Relaxed structures from a DFT study of interstitial H at the 90° Shockley partial in Si (Fd-3m)

They can include metastable forms and reference structures, such as a clean host or a free molecule. Learned potentials proposed many of the starting structures, and made any amorphous part.

The defect in the dipole's cell (HSi576, charge +1), relaxed in r2SCAN:
577
Lattice="18.8433 -18.9121 -0.0004 21.0148 18.9121 -0.0003 0 0 15.3992" pbc="T T T"
Si 16.463 -12.99 0.039
Si 23.09 -12.996 0.044
Si 18.676 -12.212 0.036
Si 25.263 -12.162 0.038
Si 11.958 -9.807 0.025
Si 7.477 -6.654 0.046
Si 9.706 -5.784 0.043
Si 31.738 -2.785 0.048
Si 30.875 3.518 0.036
Si 30.796 5.891 0.027
Si 33.01 6.724 0.037
Si 28.501 9.86 0.026
Si 15.164 12.181 0.021
Si 21.756 12.209 0.03
Si 17.34 13.007 0.028
Si 23.972 12.994 0.041
Si 21.016 -16.154 0.094
Si 16.57 -15.348 0.077
Si 9.694 -3.369 0.065
Si 5.068 -2.75 0.102
Si 35.375 2.768 0.083
Si 8.654 2.897 0.127
Si 4.349 3.564 0.098
Si 17.243 15.36 0.072
Si 23.873 15.355 0.082
Si 19.421 16.163 0.083
Si 31.494 -0.417 0.194
Si 37.957 -0.391 0.173
Si 2.487 0.4 0.181
Si 35.701 0.411 0.214
Si 4.743 -0.394 0.254
H 26.913 -0.511 0.507
Si 9.094 0.618 0.531
Si 28.299 -0.644 1.448
Si 11.362 0.631 1.427
Si 15.736 -0.393 1.698
Si 30.73 -6.775 1.848
Si 19.859 -3.558 1.849
Si 13.143 -3.47 1.826
Si 28.536 -2.941 1.775
Si 15.442 -2.738 1.826
Si 22.266 -0.405 1.829
Si 17.997 0.398 1.768
Si 18.288 2.746 1.823
Si 24.985 2.734 1.829
Si 11.782 2.912 1.785
Si 27.327 3.433 1.797
Si 20.526 3.549 1.839
Si 13.996 3.601 1.805
Si 14.058 5.941 1.842
Si 21.935 -9.867 1.923
Si 15.297 -9.833 1.927
Si 28.522 -9.798 1.867
Si 17.526 -9.059 1.919
Si 24.13 -9.073 1.917
Si 17.545 -6.697 1.882
Si 24.126 -6.74 1.885
Si 26.333 -6.002 1.867
Si 19.773 -5.916 1.879
Si 32.895 -5.935 1.93
Si 13.084 -5.849 1.879
Si 26.342 -3.684 1.854
Si 22.087 -2.763 1.852
Si 24.475 0.415 1.859
Si 27.363 5.833 1.861
Si 20.638 5.908 1.871
Si 29.616 6.635 1.945
Si 16.263 6.71 1.866
Si 22.873 6.695 1.881
Si 9.691 6.798 1.861
Si 16.282 9.055 1.899
Si 22.904 9.059 1.915
Si 11.903 9.818 1.859
Si 25.137 9.841 1.924
Si 18.48 9.856 1.911
Si 18.441 12.211 1.947
Si 17.703 -16.145 2.01
Si 19.9 -15.356 2.011
Si 13.11 -12.998 1.972
Si 19.788 -13.003 1.968
Si 15.335 -12.202 1.962
Si 21.985 -12.216 1.964
Si 10.821 -9.018 1.953
Si 10.827 -6.615 1.957
Si 6.32 -5.887 1.976
Si 32.821 -3.588 1.969
Si 6.246 -3.515 2.014
Si 34.972 -2.749 1.998
Si 8.466 -2.648 2.026
Si 31.989 2.71 2.01
Si 5.446 2.766 2.033
Si 34.213 3.545 2.004
Si 7.575 3.658 2.04
Si 7.514 5.989 1.969
Si 29.615 9.039 1.952
Si 25.11 12.213 1.96
Si 20.64 13.001 1.959
Si 20.535 15.357 2.001
Si 22.733 16.148 2.013
Si 1.418 -0.403 2.099
Si 34.563 -0.408 2.132
Si 39.026 0.408 2.089
Si 5.811 0.419 2.203
Si 32.25 0.35 2.261
Si 8.091 -0.311 2.39
Si 12.375 -0.301 3.423
Si 27.791 0.359 3.516
Si 14.666 0.411 3.6
Si 29.613 -3.729 3.728
Si 12.022 -2.643 3.743
Si 19.025 -0.403 3.723
Si 25.564 -0.426 3.725
Si 15.002 2.754 3.723
Si 10.782 3.76 3.736
Si 18.634 -9.85 3.85
Si 25.225 -9.84 3.845
Si 20.847 -9.064 3.844
Si 27.423 -9.07 3.801
Si 14.168 -9.049 3.847
Si 27.416 -6.755 3.792
Si 14.189 -6.668 3.81
Si 20.862 -6.708 3.81
Si 29.624 -6.041 3.754
Si 16.441 -5.906 3.803
Si 23.073 -5.915 3.805
Si 23.15 -3.562 3.779
Si 16.53 -3.543 3.762
Si 18.785 -2.757 3.772
Si 25.363 -2.78 3.763
Si 21.257 0.412 3.762
Si 28.375 2.668 3.762
Si 21.608 2.757 3.763
Si 17.224 3.543 3.751
Si 23.881 3.542 3.765
Si 17.329 5.899 3.785
Si 23.981 5.905 3.801
Si 10.787 6.065 3.774
Si 13.004 6.747 3.771
Si 19.545 6.699 3.8
Si 26.242 6.657 3.797
Si 26.265 9.044 3.84
Si 13.002 9.069 3.785
Si 19.575 9.058 3.831
Si 21.791 9.847 3.844
Si 15.194 9.856 3.819
Si 21.015 -16.158 3.943
Si 16.568 -15.349 3.929
Si 16.464 -12.99 3.892
Si 23.087 -13.001 3.895
Si 18.677 -12.208 3.888
Si 25.26 -12.17 3.89
Si 11.929 -9.847 3.877
Si 7.476 -6.655 3.896
Si 9.706 -5.785 3.894
Si 9.695 -3.37 3.916
Si 31.745 -2.861 3.924
Si 35.372 2.764 3.937
Si 30.728 3.381 3.901
Si 4.348 3.56 3.948
Si 30.718 5.799 3.887
Si 32.954 6.666 3.891
Si 28.499 9.859 3.876
Si 15.155 12.197 3.85
Si 21.757 12.207 3.879
Si 17.337 13.008 3.873
Si 23.972 12.993 3.889
Si 17.233 15.36 3.916
Si 23.874 15.353 3.93
Si 19.413 16.16 3.927
Si 5.069 -2.751 3.95
Si 37.925 -0.396 4
Si 2.489 0.398 4.03
Si 35.654 0.4 4.037
Si 8.657 2.897 3.977
Si 4.745 -0.396 4.103
Si 31.259 -0.585 4.279
Si 9.099 0.619 4.381
Si 29.004 -0.628 5.233
Si 11.366 0.632 5.279
Si 28.613 -2.903 5.636
Si 15.724 -0.392 5.56
Si 17.977 0.401 5.642
Si 11.784 2.913 5.636
Si 28.525 -9.807 5.721
Si 30.728 -6.774 5.693
Si 17.547 -6.697 5.732
Si 24.152 -6.71 5.73
Si 13.08 -5.852 5.73
Si 19.777 -5.91 5.73
Si 26.356 -5.943 5.707
Si 19.873 -3.552 5.699
Si 26.406 -3.606 5.681
Si 13.14 -3.472 5.679
Si 15.436 -2.739 5.681
Si 22.103 -2.748 5.701
Si 22.343 -0.396 5.669
Si 24.58 0.411 5.664
Si 18.287 2.748 5.677
Si 24.961 2.75 5.699
Si 27.262 3.494 5.694
Si 13.998 3.602 5.657
Si 20.526 3.552 5.694
Si 14.059 5.942 5.693
Si 20.637 5.91 5.723
Si 27.339 5.87 5.735
Si 16.264 6.712 5.712
Si 22.873 6.695 5.733
Si 9.693 6.791 5.713
Si 16.281 9.058 5.74
Si 11.901 9.818 5.706
Si 13.097 -13.013 5.819
Si 19.792 -12.999 5.817
Si 15.324 -12.209 5.809
Si 21.989 -12.207 5.813
Si 21.945 -9.854 5.772
Si 15.293 -9.839 5.776
Si 17.524 -9.059 5.769
Si 24.14 -9.051 5.764
Si 10.815 -9.022 5.803
Si 10.824 -6.618 5.807
Si 32.907 -5.969 5.787
Si 6.32 -5.888 5.825
Si 32.84 -3.637 5.837
Si 34.977 -2.757 5.849
Si 34.189 3.528 5.845
Si 7.515 5.986 5.82
Si 29.599 6.633 5.802
Si 29.612 9.037 5.803
Si 22.904 9.058 5.765
Si 25.137 9.837 5.772
Si 18.481 9.854 5.76
Si 18.44 12.209 5.793
Si 25.111 12.21 5.807
Si 20.64 12.999 5.807
Si 20.534 15.355 5.845
Si 17.705 -16.145 5.857
Si 19.902 -15.354 5.859
Si 6.247 -3.516 5.862
Si 8.466 -2.649 5.875
Si 1.408 -0.406 5.938
Si 39.01 0.404 5.919
Si 31.965 2.666 5.85
Si 5.448 2.764 5.882
Si 7.575 3.656 5.889
Si 22.732 16.145 5.86
Si 34.601 -0.411 5.994
Si 5.817 0.418 6.049
Si 32.31 0.32 6.144
Si 8.094 -0.312 6.237
Si 12.372 -0.301 7.279
Si 28.034 0.319 7.264
Si 25.745 -0.405 7.501
Si 14.663 0.412 7.461
Si 27.424 -9.056 7.646
Si 27.422 -6.737 7.631
Si 29.637 -6.05 7.613
Si 23.091 -5.896 7.65
Si 29.645 -3.745 7.577
Si 16.538 -3.539 7.612
Si 23.188 -3.54 7.618
Si 18.797 -2.752 7.619
Si 25.409 -2.748 7.597
Si 12.02 -2.643 7.594
Si 19.061 -0.4 7.571
Si 21.31 0.41 7.601
Si 28.407 2.657 7.591
Si 15.004 2.756 7.577
Si 21.608 2.76 7.621
Si 17.228 3.546 7.607
Si 23.87 3.55 7.632
Si 10.78 3.758 7.587
Si 17.329 5.904 7.637
Si 10.786 6.062 7.627
Si 13.002 6.749 7.62
Si 13.001 9.071 7.635
Si 16.465 -12.988 7.737
Si 23.091 -12.997 7.743
Si 18.679 -12.204 7.734
Si 25.263 -12.164 7.738
Si 11.932 -9.845 7.726
Si 18.639 -9.844 7.697
Si 25.228 -9.832 7.692
Si 20.854 -9.054 7.691
Si 14.171 -9.046 7.696
Si 7.475 -6.654 7.746
Si 14.193 -6.666 7.659
Si 20.877 -6.697 7.656
Si 16.446 -5.902 7.652
Si 9.704 -5.785 7.744
Si 30.74 3.386 7.744
Si 30.727 5.802 7.734
Si 23.976 5.911 7.66
Si 19.548 6.697 7.654
Si 26.229 6.68 7.666
Si 32.957 6.669 7.738
Si 19.576 9.056 7.683
Si 26.259 9.058 7.7
Si 15.2 9.839 7.671
Si 21.793 9.842 7.697
Si 28.497 9.861 7.727
Si 15.168 12.171 7.705
Si 21.757 12.203 7.728
Si 17.342 13.002 7.722
Si 23.974 12.987 7.739
Si 21.02 -16.155 7.789
Si 16.568 -15.347 7.772
Si 9.693 -3.37 7.766
Si 31.776 -2.886 7.785
Si 5.068 -2.752 7.798
Si 35.371 2.761 7.777
Si 8.654 2.896 7.827
Si 4.351 3.564 7.795
Si 23.874 15.349 7.777
Si 17.243 15.354 7.764
Si 19.421 16.159 7.775
Si 4.748 -0.396 7.944
Si 37.951 -0.395 7.851
Si 2.495 0.4 7.864
Si 35.691 0.402 7.89
Si 31.334 -0.607 8.157
Si 9.091 0.618 8.232
Si 29.078 -0.613 9.111
Si 11.356 0.632 9.13
Si 15.744 -0.392 9.411
Si 26.436 -3.592 9.517
Si 13.142 -3.469 9.527
Si 19.892 -3.543 9.542
Si 28.648 -2.891 9.479
Si 15.44 -2.737 9.528
Si 22.129 -2.739 9.539
Si 22.43 -0.392 9.499
Si 18.01 0.399 9.492
Si 24.701 0.401 9.465
Si 18.295 2.748 9.532
Si 24.993 2.747 9.543
Si 11.781 2.912 9.487
Si 27.291 3.486 9.529
Si 13.994 3.606 9.506
Si 14.056 5.946 9.543
Si 15.3 -9.833 9.624
Si 21.951 -9.847 9.619
Si 28.523 -9.798 9.568
Si 17.531 -9.053 9.616
Si 24.146 -9.043 9.612
Si 30.735 -6.779 9.552
Si 17.557 -6.69 9.579
Si 24.163 -6.699 9.575
Si 32.921 -5.99 9.637
Si 19.789 -5.902 9.576
Si 26.369 -5.93 9.552
Si 13.082 -5.85 9.578
Si 20.537 3.545 9.557
Si 20.64 5.906 9.58
Si 27.352 5.864 9.58
Si 29.608 6.638 9.648
Si 16.262 6.712 9.566
Si 22.877 6.689 9.597
Si 9.691 6.798 9.562
Si 16.282 9.057 9.598
Si 22.905 9.055 9.623
Si 11.903 9.816 9.561
Si 25.137 9.836 9.635
Si 18.481 9.853 9.61
Si 18.444 12.206 9.642
Si 17.716 -16.14 9.699
Si 19.91 -15.348 9.704
Si 13.107 -13.007 9.665
Si 19.798 -12.993 9.663
Si 15.333 -12.203 9.656
Si 21.994 -12.201 9.66
Si 10.818 -9.019 9.651
Si 10.826 -6.615 9.656
Si 6.318 -5.886 9.676
Si 32.873 -3.664 9.685
Si 6.243 -3.515 9.713
Si 34.998 -2.761 9.7
Si 8.463 -2.648 9.726
Si 31.984 2.669 9.692
Si 5.445 2.765 9.732
Si 34.204 3.535 9.69
Si 7.573 3.657 9.739
Si 7.514 5.988 9.669
Si 29.615 9.041 9.651
Si 25.109 12.21 9.664
Si 20.643 12.997 9.656
Si 20.539 15.353 9.693
Si 22.737 16.145 9.707
Si 1.436 -0.404 9.779
Si 34.653 -0.41 9.843
Si 39.057 0.414 9.753
Si 5.806 0.418 9.901
Si 32.379 0.327 9.991
Si 8.085 -0.312 10.089
Si 12.369 -0.301 11.123
Si 28.109 0.332 11.143
Si 14.66 0.413 11.3
Si 29.654 -3.73 11.432
Si 25.422 -2.749 11.435
Si 12.02 -2.642 11.442
Si 19.106 -0.402 11.42
Si 25.815 -0.416 11.352
Si 21.382 0.398 11.444
Si 28.441 2.67 11.435
Si 14.999 2.756 11.423
Si 10.779 3.76 11.436
Si 18.646 -9.838 11.545
Si 25.229 -9.83 11.54
Si 20.859 -9.05 11.539
Si 27.424 -9.05 11.496
Si 14.176 -9.04 11.543
Si 14.197 -6.66 11.506
Si 20.883 -6.693 11.503
Si 27.424 -6.729 11.481
Si 29.64 -6.038 11.468
Si 16.45 -5.898 11.497
Si 23.098 -5.893 11.496
Si 16.544 -3.536 11.456
Si 23.198 -3.537 11.461
Si 18.805 -2.751 11.46
Si 21.639 2.751 11.479
Si 17.222 3.547 11.453
Si 23.913 3.522 11.495
Si 17.327 5.904 11.488
Si 23.994 5.891 11.518
Si 10.785 6.065 11.475
Si 19.543 6.701 11.503
Si 26.252 6.651 11.527
Si 13.001 6.751 11.474
Si 13.001 9.073 11.491
Si 19.574 9.06 11.534
Si 15.2 9.844 11.529
Si 21.79 9.848 11.547
Si 21.015 -16.155 11.641
Si 16.589 -15.336 11.617
Si 16.478 -12.978 11.584
Si 23.09 -12.996 11.592
Si 18.689 -12.197 11.582
Si 25.262 -12.163 11.587
Si 11.939 -9.836 11.573
Si 7.475 -6.652 11.595
Si 9.705 -5.783 11.592
Si 9.692 -3.368 11.615
Si 31.807 -2.912 11.62
Si 35.401 2.775 11.615
Si 30.768 3.406 11.584
Si 4.348 3.564 11.646
Si 30.74 5.817 11.578
Si 32.97 6.68 11.585
Si 26.268 9.041 11.556
Si 28.5 9.863 11.575
Si 15.169 12.178 11.569
Si 21.755 12.209 11.581
Si 17.348 12.997 11.573
Si 23.971 12.994 11.592
Si 17.254 15.346 11.615
Si 23.871 15.355 11.631
Si 19.43 16.158 11.624
Si 5.067 -2.75 11.651
Si 38.013 -0.391 11.68
Si 2.484 0.399 11.726
Si 35.79 0.424 11.697
Si 8.653 2.897 11.677
Si 4.74 -0.395 11.802
Si 31.442 -0.625 11.972
Si 9.091 0.619 12.081
Si 29.232 -0.617 12.936
Si 11.358 0.631 12.977
Si 15.738 -0.391 13.245
Si 28.644 -2.861 13.334
Si 17.998 0.399 13.314
Si 24.795 0.383 13.34
Si 11.78 2.912 13.335
Si 28.524 -9.797 13.417
Si 30.732 -6.765 13.408
Si 17.556 -6.687 13.426
Si 24.161 -6.7 13.425
Si 19.787 -5.906 13.422
Si 26.37 -5.92 13.404
Si 13.086 -5.847 13.427
Si 26.425 -3.575 13.369
Si 13.144 -3.468 13.374
Si 19.884 -3.545 13.387
Si 22.124 -2.754 13.383
Si 15.443 -2.736 13.373
Si 22.47 -0.409 13.38
Si 18.29 2.748 13.372
Si 25.044 2.733 13.428
Si 27.364 3.431 13.412
Si 20.529 3.55 13.39
Si 13.993 3.603 13.355
Si 14.056 5.942 13.393
Si 20.638 5.909 13.422
Si 16.261 6.711 13.417
Si 22.874 6.693 13.435
Si 9.692 6.799 13.411
Si 11.902 9.826 13.415
Si 13.129 -12.982 13.511
Si 19.795 -12.995 13.515
Si 15.349 -12.189 13.503
Si 21.992 -12.203 13.511
Si 15.307 -9.822 13.472
Si 21.949 -9.849 13.469
Si 10.825 -9.013 13.5
Si 17.535 -9.049 13.464
Si 24.147 -9.044 13.46
Si 10.828 -6.611 13.504
Si 32.917 -5.967 13.501
Si 6.319 -5.887 13.526
Si 35.002 -2.763 13.543
Si 32.038 2.715 13.516
Si 34.244 3.564 13.53
Si 27.381 5.832 13.451
Si 7.514 5.99 13.518
Si 29.625 6.648 13.497
Si 29.619 9.048 13.498
Si 16.282 9.056 13.451
Si 22.905 9.058 13.467
Si 25.137 9.84 13.478
Si 18.48 9.856 13.463
Si 18.442 12.21 13.499
Si 25.11 12.213 13.511
Si 20.641 13.002 13.51
Si 17.708 -16.141 13.557
Si 19.904 -15.351 13.559
Si 32.857 -3.634 13.559
Si 6.244 -3.514 13.564
Si 8.464 -2.648 13.576
Si 1.417 -0.402 13.648
Si 34.788 -0.398 13.632
Si 39.025 0.41 13.634
Si 5.445 2.766 13.582
Si 7.573 3.658 13.589
Si 20.537 15.359 13.55
Si 22.734 16.15 13.563
Si 32.593 0.393 13.708
Si 5.808 0.419 13.752
Si 8.087 -0.311 13.939
Si 12.373 -0.302 14.971
Si 14.665 0.411 15.146
Si 29.342 0.418 15.069
Si 19.065 -0.4 15.244
Si 27.426 -9.048 15.343
Si 27.424 -6.726 15.33
Si 29.637 -6.016 15.323
Si 16.454 -5.893 15.348
Si 29.629 -3.698 15.28
Si 23.086 -3.631 15.323
Si 16.544 -3.533 15.305
Si 25.298 -2.928 15.313
Si 18.803 -2.751 15.309
Si 12.022 -2.643 15.291
Si 21.317 0.409 15.26
Si 28.646 2.703 15.305
Si 15.001 2.754 15.271
Si 21.615 2.758 15.312
Si 17.224 3.544 15.299
Si 23.883 3.54 15.318
Si 10.779 3.759 15.286
Si 17.328 5.901 15.336
Si 10.785 6.064 15.324
Si 13.002 6.747 15.321
Si 19.544 6.7 15.35
Si 13.002 9.069 15.337
Si 18.628 -9.857 15.397
Si 25.229 -9.828 15.391
Si 20.839 -9.08 15.391
Si 14.191 -9.023 15.395
Si 20.842 -6.732 15.355
Si 14.204 -6.649 15.357
Si 23.05 -5.965 15.351
Si 25.37 -0.62 15.392
Si 23.985 5.904 15.354
Si 26.242 6.664 15.357
Si 26.266 9.05 15.396
Si 19.575 9.059 15.383
Si 15.198 9.846 15.38
Si 21.791 9.848 15.394
